Computed values

| formula | space group | system | method | remark | log₁₀ solubility of F (F/host atomic ratio) at 100 °C | log₁₀ solubility of F (F/host atomic ratio) at 400 °C | log₁₀ solubility of F (F/host atomic ratio) at 800 °C |
|---|---|---|---|---|---|---|---|
| tetragonal iridium oxide | P4₂/mnm, no. 136 | fluorine in an interstitial position, P_HF = P_H₂ = 1 bar, solid solution only, compounds not considered | r2SCAN+rVV10 on rescaled r2SCAN geometries | not checked against measurements | -65.1 | -38.2 | -25.6 |
| cubic tungsten | Pm-3n, no. 223 | fluorine in an interstitial position, F₂ partial pressure of 1 bar, provided no compound precipitates | r2SCAN meta-GGA | not checked against measurements | -32.1 | -19.8 | -14.0 |